optB86b-vdW on r²SCAN geometries gives a Cr interstitial defect in Ti₅Si₃ (space group P6₃/mcm, #193) a Cr magnetic moment of 1.17 Bohr magnetons.